CuFeSc₂O₅ (space group #194)
functional: r2SCAN+U
maximum local magnetic moment: 3.79 μ_B
μ_0M_s: 0.00 T
FM stabilisation energy against the most favourable competing order: -236 meV per magnetic atom

GeBi2Po2Te2 (space group R-3m), start: HSE06
functional: G0W0@HSE06 with spin-orbit coupling
G0W0 class margin: 0.10 eV
E_inv (G0W0, negative for inverted bands): -0.10 eV
persistent inversion energy in the single-shot GW approximation: -0.10 eV

K₈Pb₂O₇(O₂) (space group #1)
functional: G0W0@HSE06
min. E_g^dir (G0W0, HSE06 start): 4.30 eV
G0W0 offset of the lowest direct gap above the band gap (HSE06 starting point): 0.04 eV

Ca₃Nd₃Cu₃AlO₁₂ (space group #129)
functional: r²SCAN
remark: 4f moments left out
maximum local magnetic moment: 0.49 μ_B
μ_0M_s: 0.00 T

Ca₂MoCu (space group #129)
functional: r²SCAN
ρ_calc: 3.97 g/cm^3
energy relative to competing phases: 326 meV per atom
crystal binding energy relative to isolated atoms: 3.16 eV atom⁻¹
N(E_F): 0.59 per eV per atom

CoPd₅Si₃(010) (space group #38), spin polarization neglected
functional: GGA-PBEsol
surface formation energy: 1.61 J m-2

barium metagermanate (BaGeO₃) (space group #194)
functional: r²SCAN
mean atomic volume: 14.1 Å3/atom

U₃N₅ (space group #12)
functional: r²SCAN
mean atomic volume: 14.2 Å3/atom

Re₄MnAlB₂ (space group #187)
functional: r²SCAN
net magnetic moment μ: 0.00 Bohr magnetons per atom

Mg₃ZrB₆O₁₄ (space group #8)
functional: r²SCAN
E_form: -2.87 eV atom⁻¹

HfTa2C2 (space group R-3m)
functional: r²SCAN
E_form: -0.86 eV atom⁻¹

MgBe₅N₄ (space group #160)
functional: HSE
theoretical direct band gap: 4.99 eV

ZrSiSe4 (space group C2/m)
functional: r2SCAN+rVV10
net magnetic moment μ: 0.00 Bohr magnetons per atom

CoGaSn2Sb3 (space group Pmn21)
functional: r2SCAN+rVV10
net magnetic moment μ: 0.00 Bohr magnetons per atom

CdTeO₂F₂(111) (space group #63)
functional: r²SCAN
remark: perhaps lowered by a distortion
surface formation energy: 0.44 J m-2

alpha-lead difluoride (space group #62)
functional: r²SCAN
bulk modulus B: 52 GPa
experiment: bulk modulus = 66 GPa (PbCl2 type)

NbCo₂ (space group #12)
functional: r2SCAN+rVV10
net magnetic moment μ: 0.00 Bohr magnetons per atom

Na₂TiO₃ (space group #29)
functional: r²SCAN
net magnetic moment μ: 0.00 Bohr magnetons per atom

ScCoPdIn (space group #216)
functional: r²SCAN
mean atomic volume: 16.5 Å3/atom

lithium iron(II) arsenate (LiFeAsO₄) (space group #20)
functional: r2SCAN+U
mean atomic volume: 13.4 Å3/atom

iron(II) orthosilicate (Fe₂SiO₄) (space group #122)
functional: HSE
theoretical direct band gap: 2.81 eV

Ba₂V₃MoAs₄ (space group #129)
functional: r²SCAN
net magnetic moment μ: 0.00 Bohr magnetons per atom

Ba2MnAlN3 (space group P21)
functional: r²SCAN
maximum local magnetic moment: 3.55 μ_B
μ_0M_s: 0.00 T
FM stabilisation energy against the most favourable competing order: -186 meV per magnetic atom

FePdAl2 (space group Fm-3m)
functional: r2SCAN+rVV10
mean atomic volume: 13.1 Å3/atom